Calculated properties

Crystal, Space group, Case, Theory, Remark, Result
In3GaSb4, "I-42m, no. 121", -, PET-OMat-S (machine-learned potential), -, wavenumber of the lowest-lying optical phonon at the Brillouin zone centre (negative if imaginary) 36.76 cm-1; lattice thermal conductivity (κ_xx + κ_yy + κ_zz)/3 at 300 K 8.279 W/(m K); phonon thermal conductivity κ_ph in the plane normal to c at 300 K 8.486 W/(m K); lattice thermal conductivity κ_L along c at 300 K 7.864 W/(m K); orientation-averaged phonon thermal conductivity at 300 K for isotopically pure material 8.314 W/(m K)
Mg2SSe, "R-3m, no. 166", (0001) in-plane biaxial strain of -0.5%, r²SCAN, -, wavenumber of the lowest-lying optical phonon at the Brillouin zone centre (negative if imaginary) 139.9 cm-1; lattice thermal conductivity (κ_xx + κ_yy + κ_zz)/3 at 300 K 6.089 W/(m K); phonon thermal conductivity κ_ph in the plane normal to c at 300 K 6.140 W/(m K); lattice thermal conductivity κ_L along c at 300 K 5.987 W/(m K); orientation-averaged phonon thermal conductivity at 300 K for isotopically pure material 6.279 W/(m K)
rock-salt TiN, Fm-3m, +2% biaxial strain in the (111) plane, GFN1-xTB (tight binding), -, wavenumber of the lowest-lying optical phonon at the Brillouin zone centre (negative if imaginary) 264.4 cm-1
Ni2CuAl, "P4/mmm, no. 123", -, EAM (force field), doubtful: it relaxed to a cell whose proportions differ from the given one's by over 8%, wavenumber of the lowest-lying optical phonon at the Brillouin zone centre (negative if imaginary) 155.4 cm-1
Ti3Cu2, "I4/mmm, no. 139", under 4 GPa, GGA-PBEsol, -, wavenumber of the lowest-lying optical phonon at the Brillouin zone centre (negative if imaginary) 159.2 cm-1
MnRh2Ga, "Fm-3m, no. 225", uniaxial [001] strain of -0.75%, HSE, -, wavenumber of the lowest-lying optical phonon at the Brillouin zone centre (negative if imaginary) 191.3 cm-1
LiZrRhGe, F-43m, -, PET-OMAD-S (machine-learned potential), -, wavenumber of the lowest-lying optical phonon at the Brillouin zone centre (negative if imaginary) 171.6 cm-1; lattice thermal conductivity (κ_xx + κ_yy + κ_zz)/3 at 300 K 8.840 W/(m K); orientation-averaged phonon thermal conductivity at 300 K for isotopically pure material 9.341 W/(m K)
CaInVF6, "P312, no. 149", -, GGA-PBEsol, -, wavenumber of the lowest-lying optical phonon at the Brillouin zone centre (negative if imaginary) 45.40 cm-1
2H-NbS2, -, uniaxial [11-20] strain of +1%, GFN1-xTB (tight binding), doubtful: it relaxed to a cell whose proportions differ from the given one's by over 8%, wavenumber of the lowest-lying optical phonon at the Brillouin zone centre (negative if imaginary) -59.17 cm-1
PdNiO2, "R-3m, no. 166", (0001) in-plane biaxial strain of -0.5%, MACE-MPA-0 (machine-learned potential), -, wavenumber of the lowest-lying optical phonon at the Brillouin zone centre (negative if imaginary) 109.5 cm-1
Li2BaCdSb2, "C2/m, no. 12", -, PET-OMAD-S+D3(BJ) (machine-learned potential), -, wavenumber of the lowest-lying optical phonon at the Brillouin zone centre (negative if imaginary) 71.21 cm-1
Ga4P2AsSb, "P3m1, no. 156", uniaxial [1-100] strain of +1%, PET-OMat-S (machine-learned potential), -, wavenumber of the lowest-lying optical phonon at the Brillouin zone centre (negative if imaginary) 38.00 cm-1
TaRuN, "P4/nmm, no. 129", -, GGA-PBEsol, -, wavenumber of the lowest-lying optical phonon at the Brillouin zone centre (negative if imaginary) 70.08 cm-1
Hf2AuB2, Cmmm, -, PET-OMAD-S (machine-learned potential), -, wavenumber of the lowest-lying optical phonon at the Brillouin zone centre (negative if imaginary) 82.41 cm-1
MoRhAl, "I4mm, no. 107", -, HSE, -, wavenumber of the lowest-lying optical phonon at the Brillouin zone centre (negative if imaginary) 170.8 cm-1
MgSc3O, "Pm-3m, no. 221", -, SevenNet-l3i5 (machine-learned potential), -, wavenumber of the lowest-lying optical phonon at the Brillouin zone centre (negative if imaginary) 82.89 cm-1